monoclinic AgSCN(10-1), outermost layer S, subsurface C
functional: r2SCAN
γ_surf: 0.10 J m-2

SrPdP(10-10) [P63/mmc], outermost layer half a plane of Sr, subsurface PdP
functional: r2SCAN
γ_surf: 1.26 J m-2

Rh8Zn5B4(010) [Cmmm], outermost layer half a plane of Zn, subsurface 2 Rh
functional: r2SCAN
γ_surf: 1.83 J m-2

CaAg4 [I4/m], (121) surface, ending in CaAg4 over CaAg4
functional: r2SCAN
γ_surf: 0.78 J m-2

TiW(011) [Pmmn], outermost layer half a plane of Ti, subsurface TiW
functional: r2SCAN
γ_surf: 2.51 J m-2

Ba2H3I(10-11) [P-3m1], outermost layer half a plane of H, subsurface H and Ba2I
functional: r2SCAN
γ_surf: 0.32 J m-2

Ag2MgSiTe4(101) [I-42m], outermost layer half a plane of Mg, subsurface Te
functional: r2SCAN+rVV10
γ_surf: 0.41 J m-2

LiInP2O7(001) [P21], outermost layer half a plane of O, subsurface PO, half a plane of O and O
functional: r2SCAN
γ_surf: 1.02 J m-2

Mn2FeGe3(001) [Cmmm], outermost layer half a plane of Ge, subsurface Mn2FeGe
functional: r2SCAN
γ_surf: 1.53 J m-2

BaY4Si5O17 [P21/m], (100) surface, ending in 2 O over Y2O7
functional: r2SCAN
γ_surf: 1.22 J m-2

Ca2PdPtZn(010) [Imm2], outermost layer Ca, subsurface PdPtZn
functional: r2SCAN
γ_surf: 0.83 J m-2

FeAl2O4(110) [I41/amd], outermost layer half a plane of Fe, subsurface 2 O
functional: r2SCAN+U
γ_surf: 1.54 J m-2

CaY2Te2Se2(10-1) [P2/m], outermost layer half a plane of YSe2, subsurface Te
functional: r2SCAN+rVV10
γ_surf: 0.57 J m-2

Ni5Ge [C2/m], (11-2) surface, ending in Ni5Ge over Ni5Ge
functional: r2SCAN
γ_surf: 1.82 J m-2

BaCu2Sb2(101) [I4/mmm], outermost layer half a plane of Ba, subsurface Cu, Sb and Cu
functional: r2SCAN
γ_surf: 0.63 J m-2

V2P5O16 [P2/c], (010) surface, ending in 2 O over 2 O
functional: r2SCAN
γ_surf: 1.09 J m-2

LaIrSiN(101) [P4/nmm], outermost layer La, subsurface Ir
functional: r2SCAN
γ_surf: 1.76 J m-2

YCrO3 [Pnma], (001) surface, ending in O over 2 O and Y
functional: r2SCAN+U
γ_surf: 1.93 J m-2

K(H2SO4)(HSO4) [P21/c], (011) slab, outermost layer H, subsurface 2 O and H
functional: r2SCAN
γ_surf: 0.14 J m-2

C10H18O4Sn2(100) [P-1], outermost layer H (out of H3C2O2), subsurface H2C (out of H3C), H, C, Sn, 2 H, H (out of H3C), H4O, C, H3C, H2C2O2 (out of H3C2O2) and C
functional: r2SCAN+rVV10
γ_surf: 0.21 J m-2

C12H10Cl3N2Sb [P-1], (001) surface, ending in Cl over H2Cl
functional: r2SCAN+rVV10
γ_surf: 0.12 J m-2

NiAs-type FeSb(10-10), outermost layer Sb, subsurface 2 Fe
functional: r2SCAN
γ_surf: 0.93 J m-2

cubic BaNbO3(110), outermost layer half a plane of O, subsurface BaNbO
functional: r2SCAN
γ_surf: 1.52 J m-2

Fe5Co [Cmmm], (010) surface, ending in 2 Fe over FeCo
functional: r2SCAN
γ_surf: 2.60 J m-2